DFT results

crystal & case & functional & remark & result \\
\hline
tetragonal Ba$_4$As$_2$O(001) contacted by tetragonal Nb$_5$Si$_3$(100) & - & r²SCAN+rVV10 with HSE06 band edges & this method failed a lab check: a barrier's change between two metals on one substrate & Schottky barrier to the conduction band 0.58 eV; Schottky barrier to the valence band 0.55 eV \\
Nb$_3$Rh contact to InAlP$_2$(110) & - & r²SCAN with HSE06 band edges & this method failed its lab check & Schottky barrier to the conduction band 0.81 eV; Schottky barrier to the valence band 1.42 eV \\
YAu contact to diamond(110) & - & r²SCAN with HSE06 band edges & this method failed its lab check & Schottky barrier to the conduction band 4.16 eV; Schottky barrier to the valence band 1.13 eV \\
a-Si$_{0.6}$Ca$_{0.4}$O$_{1.6}$–GaN interface & - & r²SCAN with hybrid band edges & a learned potential made the glass; this method failed a lab check: barrier for electrons & conduction-band offset ΔE$_c$ (insulator minus the semiconductor) 3.288 eV \\
Fm-3m Au(100) on R-3m CuAlO2(01-12) & - & r²SCAN+rVV10 with HSE06 band edges & this method failed a lab check: a barrier's change between two metals on one substrate & Schottky barrier to the conduction band 2.00 eV; Schottky barrier to the valence band 1.50 eV \\
NbS$_2$ contact to 1L α-In$_2$Se$_3$ (octahedral In down) & - & r²SCAN+rVV10 with HSE06 band edges & this method failed a lab check: a barrier's change between two contacts, against spectra & Schottky barrier to the conduction band 0.742 eV; Schottky barrier to the valence band 0.796 eV \\
orthorhombic GeF$_2$(011) contacted by cubic LaSb(100) & - & r²SCAN+rVV10 with HSE06 band edges & this method failed a lab check: a barrier's change between two metals on one substrate & Schottky barrier to the conduction band 2.35 eV; Schottky barrier to the valence band 2.79 eV \\
Au contact to InAlP$_2$(110) & - & r²SCAN with HSE06 band edges & this method failed a lab check: a barrier's change between two contacts on one III–V crystal; this method failed a lab check: a barrier's change between two nitrides or other such compounds on Si or Ge & Schottky barrier to the conduction band 1.38 eV; Schottky barrier to the valence band 0.86 eV \\
Sn in place of Ge at the interface of NiGe(212) on Ge(001) & 1.55×10¹⁴ per cm² & HSE06 hybrid DFT & an idealized interface; the same calculation in r2SCAN failed its lab check & Schottky barrier height for electrons 0.58 eV; p-type SBH 0.16 eV \\
TiSb$_2$ contact to GaSb(100) & - & r²SCAN with HSE06 band edges & this method failed its lab check & Schottky barrier to the conduction band 0.46 eV; Schottky barrier to the valence band 0.08 eV \\
a-Ti$_{0.6}$Si$_{0.4}$O$_2$–AlGaAs$_2$ interface & - & r²SCAN with hybrid band edges & a learned potential made the glass; this method failed its lab check & conduction-band offset ΔE$_c$ (insulator minus the semiconductor) 0.273 eV; valence-band offset ΔE$_v$ (barrier for holes from the semiconductor into the insulator) 4.11 eV \\
trigonal GeO$_2$(10-11) contacted by tetragonal CuAl$_2$(101) & - & r²SCAN+rVV10 with HSE06 band edges & this method failed a lab check: a barrier's change between two metals on one substrate & Schottky barrier to the conduction band 0.51 eV; Schottky barrier to the valence band 4.93 eV \\
K on GaAs(110) & - & r²SCAN with HSE06 band edges & this method failed a lab check: a barrier's change between two contacts on one III–V crystal; this method failed a lab check: a barrier's change between two nitrides or other such compounds on Si or Ge & Schottky barrier to the conduction band 0.57 eV; Schottky barrier to the valence band 0.66 eV \\
tetragonal AgLaOS(001) contacted by cubic TiRu(100) & - & r²SCAN+rVV10 with HSE06 band edges & this method failed a lab check: a barrier's change between two metals on one substrate & Schottky barrier to the conduction band 0.07 eV; Schottky barrier to the valence band 2.32 eV \\
cubic GaAs(100) contacted by cubic LaZn(100) & - & r²SCAN+rVV10 with HSE06 band edges & this method failed a lab check: a barrier's change between two metals on one substrate & Schottky barrier to the conduction band 0.61 eV; Schottky barrier to the valence band 0.70 eV \\
HfMo$_2$ contact to Ge(110) & - & r²SCAN with HSE06 band edges & this method failed its lab check & Schottky barrier to the conduction band 0.31 eV; Schottky barrier to the valence band 0.34 eV \\